Calculated properties

[PET-MAD-S 1.6 (machine-learned potential)] KVN2 (space group Fd-3m): G_VRH = 35.53 GPa, Young's modulus E in the Hill approximation = 96.25 GPa, elastic stiffness c11 = 133.9 GPa, elastic stiffness c12 = 98.44 GPa, elastic stiffness c44 = 56.41 GPa, νH = 0.354
[DFT-r2SCAN] TiMnRuAl (space group F-43m), UUDD spin arrangement (remark: doubtful: it includes the strain energy of another functional's geometry): energy relative to the ferromagnetically initialized state = 63.24 meV per Mn atom
[DFT-PBEsol] AlAs (space group Pa-3): conduction-band effective mass = 0.04 m0 [experimental value: AlAs (zincblende, F-43m): electron mass = 0.35 m_e (X minimum)]
[DFT (LDA)] C4H5NO3 (space group P212121), under 4 GPa (remark: doubtful): conduction-band effective mass = 5.46 m0
[PBEsol+SOC] LuPt2Ni (space group P4/mmm): calculated bandgap = 0.00 eV
[RPA@r2SCAN] HfAuAg (space group I4mm) (remark: doubtful: it includes the strain energy of another functional's geometry): enthalpy of formation = -0.27 eV/atom
[DFT-r2SCAN] NbMo (space group R-3m): cell volume per atom = 17.2 Å3/atom
[DFT-r2SCAN] TaMoCN (space group P3m1), biaxially strained by -1% in the (0001) plane: out-of-plane strain ε⊥ for the (0001) orientation = 0.461 %
[MACE-MPA-0 (machine-learned potential)] Zr2HfPdSi4 (space group Pm), [100] axis strained uniaxially by +1.2%: E_strained − E_unstrained = 1.191 meV per atom, uniaxial stress σ (positive in tension) = 1.805 GPa
[DFT-r2SCAN] Zr4GaB (space group P4/mcc), at 2.5 GPa: relative change in volume ΔV/V0 = -2.005 %
[r2SCAN+D3(BJ)] Ag2BiSbO4 (space group C2) (remark: doubtful: it includes the strain energy of another functional's geometry): enthalpy of formation = -0.87 eV/atom
[DFT-PBEsol] In4GaP4Bi (space group R3m), biaxially strained by -2% in the (0001) plane: density of states N(E) averaged over approximately EF ± 0.2 eV = 0.175 states/eV per atom, E_strained − E_unstrained = 6.877 meV per atom, average in-plane stress (tensile positive) = -2.196 GPa
[DFT-r2SCAN] Y2O (space group P-3m1): density of states N(E) averaged over approximately EF ± 0.2 eV = 0.986 states/eV per atom, mean Fermi velocity ⟨vF⟩ = 2.943 10⁵ m/s, G_VRH = 38.69 GPa, Young's modulus E in the Hill approximation = 100.8 GPa, elastic stiffness c11 = 167.2 GPa, elastic stiffness c12 = 41.41 GPa
[rev-vdW-DF2] GeP (space group R-3m), on the lattice of SiP: bulk modulus K = 55 GPa
[DFT-PBEsol] Ge4SSe3 (space group P4/mmm): cell volume per atom = 20.9 Å3/atom
[r2SCAN+D3(BJ)-ATM+SOC] C12H6Se6 (space group C2/c) (remark: doubtful): directionally averaged hole effective mass (harmonic mean) = 3.938 m0
[DFT-r2SCAN] HgLi2AcBi2 (space group P-3m1): density = 8.701 g/cc, average nearest-neighbor distance ⟨dNN⟩ = 3.063 Å, lattice parameter a = 4.911 Å, c-axis lattice parameter = 7.854 Å, average distance from the Hg site to its 12 nearest neighbors = 3.233 Å
[DFT-r2SCAN] ordered OsSbTe0.5S0.5 (space group P-1): directionally averaged hole effective mass (harmonic mean) = 0.641 m0
[DFT-PBEsol] CaLaGaGe (space group Amm2), constrained to the CaLaGaSi lattice: transverse acoustic velocity vT in polycrystalline form = 2.577 km s⁻¹, θD from the mean sound velocity = 291.3 K
[DFT-r2SCAN] Sc4SiS4 (space group Cc): cell volume per atom = 19.6 Å3/atom
[DFT-PBEsol] Nb4TaC5 (space group I4/m): enthalpy of formation = -0.64 eV/atom
[SevenNet-0 (machine-learned potential)] CoAg3Cu4 (space group P2/m) (remark: without LO-TO splitting): top zone-centre optical mode = 226 cm^-1
[PBEsol+SOC] Co2AgS4 (space group Fd-3m): density of states N(E) averaged over approximately EF ± 0.4 eV = 0.551 states/eV per atom
[PBEsol+DMFT] NbCr2Se5S (space group Cm), [010] axis strained uniaxially by +0.5%: maximum dynamically screened moment of a d shell in the paramagnetic state = 2.786 μB, maximum equal-time d-shell moment = 3.119 μB